Simulation summary

When a (010)-oriented BaNiF$_{4}$ surface (Cmc2$_{1}$) (7.2 Å thick film) is calculated with r2SCAN, the ionization potential is 6.65 eV.

We ran HISS on the (110) surface of AuBiO2 (P21/m) (9.2 Å film) and found that its ionization potential is 6.72 eV.

We ran HSE06 on a (100)-oriented AcZnAsO surface (P4/nmm) (6.2 Å thick film) and found that its ionization potential is 3.76 eV.

We ran HSE06 on a (100)-oriented Li$_{3}$UO$_{4}$ surface (I4/mmm) (6.7 Å thick film) (remark: doubtful: the result may owe much to the strain of another method's geometry) and found that its ionization potential is 2.73 eV.

When a (100)-oriented Ba$_{2}$OHI surface (C2/m) (12.2 Å thick film) is calculated with PBEsol, the ionization potential is 4.51 eV.

We ran HISS on a nanosheet of PbGe$_{2}$Br$_{6}$ (C2/m) (N = 3 layers) and found that its ionization potential is 7.44 eV.

We ran LDA on a (100)-oriented MgSO$_{4}$ surface (I$\bar{4}$) (10.4 Å thick film) and found that its ionization potential is 8.15 eV.

When a (001)-oriented SrTlO$_{2}$Br surface (P2$_{1}$/m) (16.4 Å thick film) is calculated with r2SCAN, the ionization potential is 5.47 eV.

When a (010)-oriented InGa$_{4}$NAs$_{4}$ surface (Cm) (5.9 Å thick film) is calculated with optB88-vdW, the ionization potential is 5.36 eV.

We ran HSE06 on a (11$\bar{2}$0)-oriented MgZn$_{3}$S$_{3}$Se surface (P3m1) (5.8 Å thick film) and found that its ionization potential is 6.63 eV.

When a (11$\bar{2}$0)-oriented Pb$_{2}$TaRuO$_{6}$ surface (R$\bar{3}$) (5.6 Å thick film) is calculated with r2SCAN+rVV10, the ionization potential is 4.23 eV.

When a nanosheet of Sr$_{2}$CaI$_{6}$ (C2/m) (1 ML) is calculated with TASK, the ionization potential is 7.39 eV.